[r2SCAN meta-GGA] niobium tungsten silicide Nb₂WSi₂ (P4/mbm): near-Fermi-level density of states (DOS, window half-width ≈ 0.4 eV) = 0.541 states/eV per atom, VRH shear modulus G = 134.5 GPa, E_Hill = 336.6 GPa, elastic constant C11 = 416.7 GPa, elastic constant C12 = 150.3 GPa, elastic constant C13 = 151.5 GPa